Simulation summary

Formula & Space group & System & experiment & Theory & Result \\
\hline
CsCNTe & Pnma & - & - & HSE06@PBE & computed electronic band gap 3.96 eV \\
MnBi$_{2}$Te$_{4}$ & - & two-dimensional crystal, biaxial strain ε$_{∥}$ = +1% & - & DFT (PBE) & mean nearest-neighbour (NN) spacing 3.013 Å; vertical height h between the lowest and highest atoms 10.79 Å; distance from manganese to the closest atom in its first coordination shell 2.948 Å; first-shell Mn bond distance (max.) 2.948 Å \\
K$_{2}$MnSi$_{2}$O$_{6}$ & C222$_{1}$ & - & - & PBE+U & lattice constant a 6.481 Å; unit cell dimension b 9.962 Å; c 10.65 Å \\
SiO$_{2}$ & P6$_{5}$22 & - & SiO2 (quartz, P3121): refractive index = 1.553 (at 589.3 nm, 293 K), size of the birefringence = 0.0091 (single crystal, at 600 nm); SiO2 (α-quartz, P3121): electronic permittivity = 2.4 & DFT (r2SCAN) & lowest zone-center optical phonon frequency (negative if imaginary) -56.78 1/cm; mean electronic dielectric constant ε$_{∞}$ 1.935; mean long-wavelength refractive index 1.391; Δn (n$_{e}$ − n$_{o}$) 0.005 \\
MnNi$_{2}$SnS$_{6}$ & Cm & (001)-plane biaxial strain: +1.5% & - & rev-vdW-DF2 & lattice constant a 6.291 Å; unit cell dimension b 10.74 Å; c 5.794 Å; calculated density 4.639 g/cm³; mean nearest-neighbour (NN) spacing 2.223 Å; distance from sulfur to the closest atom in its first coordination shell 2.079 Å \\
YP & Fm$\bar{3}$m & - & - & DFT (PBE) & bulk modulus 86 GPa \\
Zn2SnO4 & I-42d & - & - & SevenNet-0+D3(BJ) (machine-learned potential) & formation energy -1.49 eV per atom \\
TlSbO$_{2}$ & P4mm & (001)-plane biaxial strain: -0.75% & - & PBE+D3(BJ) & computed electronic band gap 1.08 eV \\